Crystal & Space group & Functional & Result \\
\hline
Rb2NaAsF6 & Fm-3m & r2SCAN & length of lattice vector a 8.628 Å \\
monoclinic Ni3Pt5Co2 & C2/m, monoclinic & PBEsol & length of lattice vector a 8.145 Å; unit-cell edge length b 3.781 Å; unit-cell edge length c 8.371 Å; volumetric mass density 16.36 g cm⁻³; average distance from each atom to its closest neighbor 2.604 Å; angle β between the conventional lattice vectors a and c 92.21 degrees \\